DFT results

compound & space group & case & theory & remark & result \\
\hline
wurtzite gallium nitride & P6_3mc, hexagonal & V_N–O_N, overall spin moment 1 μB when the defect charge is +1, 0 μB when it is 0 & r2SCAN + one-dimensional multiphonon theory with HSE06 coupling & other routes probably dominate; such values missed their lab check badly, and real capture can be far faster & direct MPE hole capture cross section at room temperature (initial charge 0) 3.4e-21 cm² \\
diamond cubic silicon & - & Si_i–Sb_Si, overall spin moment 1 μB when the defect charge is +2, 0 μB when it is +1 & DD-r2SCAN + one-dimensional multiphonon theory with HSE06 coupling & it has rearranged away from the named sites; the pair isn't bound at some charges; from an extrapolated curve; other routes probably dominate; such values missed their lab check badly, and real capture can be far faster & direct MPE hole capture cross section at room temperature (initial charge +1) 1.7e-18 cm² \\
wurtzite aluminum nitride & P6_3mc, hexagonal & point defect O_i, total spin moment of 1 μB in the -1 charge state and 0 μB in the -2 charge state, with a metastable structure in the -1 charge state & HISS + one-dimensional multiphonon theory with HSE06 coupling & one charge is never the lowest (negative U); such values missed their lab check badly, and real capture can be far faster & electron-capture cross section of the -1 charge state at room temperature, direct multiphonon process 1.3e-22 cm² \\
α-alumina & R-3c, rhombohedral & point defect Pt_i, total spin moment of 0 μB in the 0 charge state and 1 μB in the -1 charge state, with a metastable structure in the 0 charge state & HISS + one-dimensional multiphonon theory with HSE06 coupling & one charge is never the lowest (negative U); one vibration describes it poorly; from an extrapolated curve; near or past the s-wave limit, so it only shows fast capture; such values missed their lab check badly, and real capture can be far faster & electron-capture cross section of the 0 charge state at room temperature, direct multiphonon process 5.8e-14 cm² \\
argutite (germanium dioxide) & - & point defect Ag_Ge, overall spin moment 2 μB when the defect charge is -1, 1 μB when it is -2 & r2SCAN + one-dimensional multiphonon theory with HSE06 coupling & such values missed their lab check badly, and real capture can be far faster & electron-capture cross section of the -1 charge state at room temperature, direct multiphonon process 5e-19 cm² \\
c-boron arsenide & - & point defect Ge_B, overall spin moment 0 μB when the defect charge is +1, 1 μB when it is 0 & HISS + one-dimensional multiphonon theory with HSE06 coupling & other routes probably dominate; such values missed their lab check badly, and real capture can be far faster & electron-capture cross section of the +1 charge state at room temperature, direct multiphonon process 1.3e-14 cm² \\
m-zirconia & - & point defect N_O, O sublattice position coordinated by 3 Zr atoms, mean separation 2.09 Å, total spin magnetization 1 μB (charge state +2), 0 μB (charge state +1), metastable state of the +2 defect & HSE06 + one-dimensional multiphonon theory & one charge is never the lowest (negative U); the host also self-traps holes; such values missed their lab check badly, and real capture can be far faster & direct MPE hole capture cross section at room temperature (initial charge +1) 9.6e-18 cm²; direct MPE hole capture cross section at 150 K (initial charge +1) 1.5e-18 cm²; direct MPE hole capture cross section at 450 K (initial charge +1) 2.3e-17 cm²; direct multiphonon rate coefficient for hole capture at room temperature into the defect with initial charge q = +1 6.1e-11 cm³/s; activation energy of the hole capture cross section near 300 K for charge state +1 0.06 eV \\
monoclinic HfO2 & P21/c & Mg on Hf's site next to a vacancy of O, on the O site with 3 Hf neighbours at a mean 2.08 Å, net spin 1 μB at charge -1 and 0 μB at charge -2, in a metastable form at charge -2 & DD-r2SCAN + one-dimensional multiphonon theory with HSE06 coupling & such values missed their lab check badly, and real capture can be far faster & electron-capture cross section of the -1 charge state at room temperature, direct multiphonon process 3.5e-17 cm² \\
α-germanium & - & S_Ge–Al_Ge, overall spin moment 0 μB when the defect charge is +1, 1 μB when it is 0 & r2SCAN + one-dimensional multiphonon theory with HSE06 coupling & depends on the cell's size; other routes probably dominate; such values missed their lab check badly, and real capture can be far faster & direct MPE hole capture cross section at room temperature (initial charge 0) 1.4e-20 cm² \\
wurtzite beryllium oxide & P6_3mc, hexagonal & point defect V_Be, overall spin moment 2 μB when the defect charge is 0, 1 μB when it is -1 & HSE06 + one-dimensional multiphonon theory & the carrier changes its orbital on the way; from an extrapolated curve; such values missed their lab check badly, and real capture can be far faster & direct MPE hole capture cross section at room temperature (initial charge -1) 1.2e-14 cm²; direct MPE hole capture cross section at 150 K (initial charge -1) 2.3e-14 cm²; direct MPE hole capture cross section at 450 K (initial charge -1) 9.2e-15 cm²; direct multiphonon rate coefficient for hole capture at room temperature into the defect with initial charge q = -1 1.1e-07 cm³/s; activation energy of the hole capture cross section near 300 K for charge state -1 -0.02 eV \\
zinc-blende InP & F-43m & Cu on In's site, net spin 1 μB at charge -1 and 0 μB at charge -2 & DD-r2SCAN + one-dimensional multiphonon theory with HSE06 coupling & from an extrapolated curve; other routes probably dominate; such values missed their lab check badly, and real capture can be far faster & direct MPE hole capture cross section at room temperature (initial charge -2) 1.8e-22 cm² \\
IGZO & P2/m, monoclinic & V_In–Mg_Zn, cations ordered, In site, first shell of 6 O with mean distance 2.19 Å, m_tot = 1 μB at q = 0 and 2 μB at q = -1, metastable (not lowest-energy) state at q = 0 & DD-r2SCAN + one-dimensional multiphonon theory with HSE06 coupling & the same atoms are lower as another defect; may be a broken-symmetry spin state; the pair isn't bound at some charges; from an extrapolated curve; near or past the s-wave limit, so it only shows fast capture; such values missed their lab check badly, and real capture can be far faster & direct MPE hole capture cross section at room temperature (initial charge -1) 7.1e-13 cm² \\
4H-SiC & P63mc & As on Si's site next to interstitial H, on the hexagonal site of Si, net spin 0 μB at charge +2 and 1 μB at charge +1, in a metastable form at charge +1 & HSE06 + one-dimensional multiphonon theory & one charge is never the lowest (negative U); the pair isn't bound at some charges; one vibration describes it poorly; such values missed their lab check badly, and real capture can be far faster & direct MPE hole capture cross section at room temperature (initial charge +1) 2.5e-18 cm²; direct MPE hole capture cross section at 150 K (initial charge +1) 3.6e-19 cm²; direct MPE hole capture cross section at 450 K (initial charge +1) 7.2e-18 cm²; direct multiphonon rate coefficient for hole capture at room temperature into the defect with initial charge q = +1 2.3e-11 cm³/s; activation energy of the hole capture cross section near 300 K for charge state +1 0.07 eV \\
beta-silicon nitride & - & O_i–P_Si, total spin moment of 1 μB in the -2 charge state and 0 μB in the -3 charge state, with a metastable structure in the -2 charge state & DD-r2SCAN + one-dimensional multiphonon theory with HSE06 coupling & it has rearranged away from the named sites; one charge is never the lowest (negative U); the repulsion is overstated; such values missed their lab check badly, and real capture can be far faster & electron-capture cross section of the -2 charge state at room temperature, direct multiphonon process 1.1e-23 cm² \\
BN & F-43m & interstitial B, net spin 0 μB at charge +3 and 1 μB at charge +2 & r2SCAN + one-dimensional multiphonon theory with HSE06 coupling & one charge is never the lowest (negative U); one vibration describes it poorly; from an extrapolated curve; near or past the s-wave limit, so it only shows fast capture; such values missed their lab check badly, and real capture can be far faster & electron-capture cross section of the +3 charge state at room temperature, direct multiphonon process 5.4e-13 cm² \\
HfZrO4 & Pc & Rh on Hf's site, net spin 1 μB at charge -4 and 0 μB at charge -5, in a metastable form at charge -4 & r2SCAN + one-dimensional multiphonon theory with HSE06 coupling & it has rearranged away from the named sites; one charge is never the lowest (negative U); the repulsion is overstated; such values missed their lab check badly, and real capture can be far faster & electron-capture cross section of the -4 charge state at room temperature, direct multiphonon process 5.7e-22 cm² \\